First-principles data

La3LuAl4O12 [Im-3m] by MACE-MPA-0 (machine-learned potential) (remark: doubtful: the cell and its end members may not have kept one structure) → excess enthalpy over a mechanical mixture of Pm-3m LaAlO3 and Pm-3m LuAlO3 8.711 meV/atom